First-principles data

Ca₂CoReO₆ (P2₁/c) by DFT-r2SCAN => Curie temperature 166 K, mean field temperature 243 K, Curie Weiss temperature -182 K, magnon bandwidth 209 meV, spin wave stiffness 222 meV Å², exchange stiffness 1.5 pJ/m; vs experiment: Curie temperature = 130 K (double perovskite)
YTi₅ (P6̄2m) by DFT-r2SCAN => best other order less best altermagnet 13 meV per magnetic atom